Computed values

compound, system, method, remark, result
Al(CH3)Br(a) → Al(CH3)(a) + Br(a) on the Al-terminated (110) face of Al3Ti, -, RPBE//rev-vdW-DF2, this method puts whole depositions too far uphill, "energy change of the surface reaction, each species adsorbed on its own 0.12 eV"
amorphous In-Zn-O with In:Zn = 1:5, "H atom (neighbours Zn at 1.73 Å (which has 4 O), Zn at 1.76 Å (4 O); nearest O at 2.44 and 2.47 Å) at interstitial H (charge 0; as H on metal; nearest metals Zn at 1.7 Å, Zn at 1.8 Å, Zn at 2.9 Å, Zn at 3.2 Å and Zn at 3.2 Å)", LAK on r2SCAN geometries, a learned potential made the glass; this form is never the stable one in HSE06, s-projected atomic spin population (PAW sphere) 0.143 electrons
interstitial O solute at the asymmetric Σ17 grain boundary in fluorite-phase CoSi2 with boundary planes (1 -5 5) and (-7 -1 1) and misorientation angle 61.9°, "MLIP stability rank 1/77 (rank 1 most stable), solute coverage 0.99 atoms/nm²", RPBE, not checked against measurements; may depend on the cell's size, segregation energy E_seg referenced to the lowest-energy site in bulk CoSi2 (negative = favorable) -1.47 eV
isolated AlN(0001) slab of 6 cation planes built from the P6_3mc wurtzite phase, "cell: 2×2, cell area: 33 Å², adsorbates per cell: 3 × (Cl⁻ on positive face + H⁺ on negative face)", PBEsol on r2SCAN+rVV10 geometries, not checked against measurements, "surface energy per unit area (mean of both faces, relative to the crystal and free HCl at 0 K) 0.1 J/m²; relative energy (bulk P63mc wurtzite plus free HCl at 0 K set to zero) 9.1 meV per cation; ΔE_rxn per pair of charges added to the faces (clean-slab reference, HCl consumed, exothermic if negative) -4.936 eV"